Calculated properties

Ca3Pd8Cu (space group No. 160) by r²SCAN → width of hyperbolic range 0.00 eV, mean interband ε2 from 800 to 2500 nm 41
(NH4)2Pt(C2O4)2·2H2O (space group P21/c) by r²SCAN+rVV10 → computed least direct gap 2.83 eV, computed band gap with spin-orbit coupling 2.50 eV
ThRu4Sb12 (space group No. 204) by r²SCAN → nearest neighbours (Ru–Sb) 2.62 Å, nearest neighbours (Th–Sb) 3.48 Å
Ca2Zn2Ge (space group No. 12) by r²SCAN → plasma frequency 2.79 eV, rms Fermi velocity 4.80 ×10⁵ m/s, resistivity times mean free path 32.0 ×10⁻¹⁶ Ω m², lowest plasma frequency 1.88 eV, highest plasma frequency 3.54 eV, resistivity times mean free path along best axis 20.7 ×10⁻¹⁶ Ω m²
WFe2Ni (space group No. 119) by r²SCAN → states at Fermi level with spin-orbit coupling 0.56 per eV per atom, cohesive energy with spin-orbit coupling 5.19 eV/atom
La(SeO3)F (space group No. 14) by r²SCAN → mean Bader basin volume (La) 17.5 Å³, mean Bader basin volume (Se) 17.1 Å³, mean Bader basin volume (O) 14.6 Å³, mean Bader basin volume (F) 12.3 Å³
Bi2O2S (space group P-3m1) by HSE06 → computed least direct gap 2.83 eV, computed band gap with spin-orbit coupling 1.83 eV, computed least direct gap with spin-orbit coupling 1.92 eV
MgAuAs (space group No. 194) by HSE06 → computed band gap with spin-orbit coupling 0.00 eV